Task: estimate the optB88-vdW result for rhombohedral Y2MgSiO6 (No. 148) (remark: doubtful).
Answer: hole mass (harmonic mean over directions) 2.041 m_e